Within DFT (LDA), Co5 Fe1 Li2 (space group I4/mmm) (uniaxially strained by -2.4% along [100]) is found to have a DOS within ~0.2 eV of E_F of 1.115 states/eV per atom, a degree of spin polarisation around E_F of -54.78 % and a maximum local spin moment of 2.354 μ_B.
F2 O6 P2 Ti1 (space group P-3m1) was studied in rev-vdW-DF2 (remark: doubtful), where its harmonic mean of the directional hole effective masses equals 1.962 m0.
Within MN15, C12H10N2Te2 (space group P1) is found to have a calculated minimum direct band gap of 4.102 eV.
Hf1 Zn3 Zr2 (space group I4/mmm) (ordered, space group I4/mmm, 56% unlike pairs) was studied in DFT (r2SCAN), where its V/N equals 18.1 Å³ per atom.
chalcopyrite silver aluminum sulfide was studied in vdW-DF2, where its average electron effective mass equals 0.21 m0.
Within MACE-MPA-0 (machine-learned potential), Ni1 V1 (space group P4/mmm) (uniaxially strained by +1% along [001]) is found to have a strain energy of 0.964 meV atom⁻¹ and a uniaxial stress (+ tensile, − compressive) of 2.571 GPa.
Ag3BiTe4 (space group C2/m) was studied in hybrid DFT (HSE06) (remark: doubtful: it includes the strain energy of another functional's geometry), where its ΔH_f equals -0.09 eV per atom.
Within HISS, Co1 Pt3 (space group I4/mmm) is found to have a calculated energy band gap of 0.00 eV.
Cu4Ge2SeSTe4 (space group Cm) was studied in DFT (r2SCAN), where its ΔH_f equals -0.17 eV per atom.
Mo1 Se2 Te2 Ti1 (space group P3m1) (+2.4% (0001) biaxial strain, out-of-plane dimension fixed) was studied in rev-vdW-DF2 (remark: doubtful: the average over energy may be far from the value at the Fermi level itself, and can even change the other way), where its DOS within ~0.2 eV of E_F equals 0.343 states/eV per atom.
Within DFT (r2SCAN), Ga2 La1 Zn4 (space group Cmmm) (at 20 GPa) is found to have a V/N of 15.2 Å³ per atom.
Nb1 O6 Pb2 Y1 (space group C2/m) (lattice parameters set to Pb2LaNbO6 values) was studied in DFT (PBEsol), where its photon energy at which the absorption coefficient reaches 10 μm⁻¹ equals 3.259 eV, its R(589 nm) equals 22.81 %, its index of refraction at 589 nm equals 2.829, its Im(ñ) at 589 nm equals 0.000, its index of refraction at 193 nm equals 1.929 and its Im(ñ) at 193 nm equals 1.611.
Within GAM, Al4 As1 Ga2 Sb5 (space group P3m1) is found to have a Hill shear modulus of 29.86 GPa, a polycrystalline Young's modulus (Hill) of 73.11 GPa, a second-order elastic constant C11 of 87.78 GPa, a second-order elastic constant C12 of 25.44 GPa, a second-order elastic constant C13 of 19.23 GPa and a second-order elastic constant C33 of 94.41 GPa.
As2 Cr1 Ti1 (space group Pmc21) was studied in hybrid DFT (HSE06) (remark: doubtful: it includes the strain energy of another functional's geometry), where its ΔH_f equals -0.67 eV per atom.
ordered CsMg0.5Cd0.5Sb0.75P0.25 (space group Fmm2) (at 1.5 GPa) was studied in hybrid DFT (HSE06), where its calculated energy band gap equals 0.88 eV.
C8H18N2Te4 (space group C2/m) (at 1 GPa) was studied in revTPSS, where its average electron effective mass equals 1.42 m0.
Rb2ReF6 (space group P-3m1) was studied in SevenNet-0+D3(BJ) (machine-learned potential), where its Hill shear modulus equals 10.01 GPa, its polycrystalline Young's modulus (Hill) equals 26.64 GPa, its second-order elastic constant C11 equals 43.49 GPa, its second-order elastic constant C12 equals 20.03 GPa, its second-order elastic constant C13 equals 18.12 GPa and its second-order elastic constant C33 equals 36.49 GPa.
Ta3NbO6 (space group P-1) (+2.4% uniaxial strain along [100]) was studied in DFT (PBEsol), where its harmonic mean of the directional hole effective masses equals 2.655 m0, its strain energy equals 5.502 meV atom⁻¹ and its uniaxial stress (+ tensile, − compressive) equals 5.573 GPa.
Within DFT (PBEsol), Ga2 Ir1 O6 (space group Pnnm) (uniaxially strained by +2% along [100]) is found to have a DOS within ~0.4 eV of E_F of 0.497 states/eV per atom, a strain energy of 0.894 meV atom⁻¹ and a uniaxial stress (+ tensile, − compressive) of 1.624 GPa.
A sheet of Sn2SSe (+2.25% biaxial strain in its plane) was studied in DFT (PBEsol), where its ionization energy equals 4.60 eV.
As1 Bi1 Pb1 Se5 (space group P-1) was studied in hybrid DFT (HSE06), where its V/N equals 30.1 Å³ per atom.
Within DFT (r2SCAN), Co4 Fe1 In5 (space group P4/mmm) is found to have a R(589 nm) of 46.33 %, an index of refraction at 589 nm of 2.646, an Im(ñ) at 589 nm of 2.535, an index of refraction at 193 nm of 1.252 and an Im(ñ) at 193 nm of 2.766.
Within DFT (PBEsol), Co4 Nb1 Ru1 (space group F-43m) is found to have a ΔH_f of -0.10 eV per atom.
Ba2Pt2Pd2Sb3 (space group I-4m2) was studied in DFT (r2SCAN), where its second-order elastic constant C33 equals 134.7 GPa, its second-order elastic constant C44 equals 31.38 GPa, its isotropic Poisson ratio (VRH) equals 0.334, its polycrystalline longitudinal sound velocity equals 3.691 km s⁻¹, its polycrystalline transverse sound velocity equals 1.844 km s⁻¹ and its θ_D^el equals 208.9 K.